First-principles data

Formula; System; Method; Remark; Segregation energy from an interstitial site in bulk Cu (negative if bound) (most stable site) [eV]
sigma-5 (210)[001] symmetric tilt grain boundary in fcc Cu with N impurity; one solute atom per 0.86 nm²; RPBE; the same calculation in r2SCAN missed its lab check; -0.61